compound	space group	case	method	remark	electronic density of states near the Fermi level (within about 0.2 eV) [states/eV per atom]
(110)-oriented CoNiGeSi surface	Pmm2, #25	slab thickness = 8.9 Å	PBEsol	doubtful: the cells may differ in a second way, such as a distortion that only some of them made, so their differences needn't come from the stated change	0.664
ZrN (zirconium nitride)	P63/mmc, #194	(10-10) face, slab thickness = 5.5 Å	PBE	-	0.412